Computed values

## (100) silicon with a 2×1 dimer reconstruction and every dimer atom singly H-terminated, etch step (*Si)SiH3 → *SiH + SiH2(g) (SiH2 leaving; once the site has reacted with 2 H2), 1.18 nm² surface cell
HSE06-D3(BJ)//r2SCAN+rVV10 results
remark: r2SCAN+rVV10 missed its lab check on barriers; a lower path may exist; the products lie above the transition state; the saddle covers only part of the step
activation barrier: 1.71 eV
overall barrier (largest rise from any state to a later one, desorption included): 2.87 eV

## amorphous SiO₂ surface with an OH density of 4.1 nm⁻², reaction O-H* + Si(nPr)(OMe)3 → O-Si(OMe)3* + C3H8 (first ligand exchange), 1.45 nm² surface cell
r2SCAN+rVV10 results
remark: this method missed its lab check on barriers; one patch of a glass that a learned potential made
activation barrier (from the adsorbed state): 2.11 eV
transition-state energy (relative to the separated reactants): 0.70 eV
reverse barrier (from the adsorbed products): 3.20 eV
overall barrier (largest rise from any state to a later one, desorption included): 2.11 eV

## beta-Si₃N₄ (0001) surface, 6.0 NH₂/nm² + 6.0 NH/nm², reaction N-MoF5* + N2H4 → N-MoF4(NHNH2)* + HF (co-reactant's ligand exchange; following N-H* + MoF6 → N-MoF5* + HF; the grafted Mo is bonded to one N of the surface; one surface proton has also moved), 1.50 nm² surface cell
rev-vdW-DF2//r2SCAN+rVV10 results
remark: r2SCAN+rVV10 missed its lab check on barriers; a higher saddle may lie on the way; the saddle covers only a later part of the step
activation barrier (from the adsorbed state): 0.49 eV
transition-state energy (relative to the separated reactants): -0.12 eV
reverse barrier (from the adsorbed products): 0.48 eV
overall barrier (largest rise from any state to a later one, desorption included): 0.67 eV

## Si0.5Ge0.5(100), with OH on each dimer's Si and H on its Ge, on alternate sides of the row, etch step (*Ge)(*GeH)(*Si)Si(OH) + HCl(g) → (*Ge)(*GeH)SiCl(OH) + *SiH (HCl breaking the Si-Si back bond), at the Si that starts bonded to O at 1.66, Si at 2.36, Ge at 2.40 and Ge at 2.47 Å, whose 2.36 Å bond breaks, 1.22 nm² cell
HSE06-D3(BJ)//r2SCAN+rVV10 results
remark: r2SCAN+rVV10 missed its lab check on barriers; a lower path may exist; one random arrangement of the alloy
activation barrier (from the adsorbed state): 1.51 eV
transition-state energy (relative to the separated reactants): 1.01 eV
reverse barrier: 1.55 eV